Calculated properties

| Compound | Space group | Case | Theory | Calculated band gap [eV] |
|---|---|---|---|---|
| Mg₇Ga | P6̄m2, hexagonal | - | LDA | 0.00 |
| half-Heusler TiPtGe | - | -1% uniaxial strain parallel to [111] | SCAN | 1.12 |
| GaB2NSb2 | P3m1 | - | HSEsol | 0.00 |
| Ba₂AgO₂F | R3̄m, rhombohedral | - | TASK | 4.05 |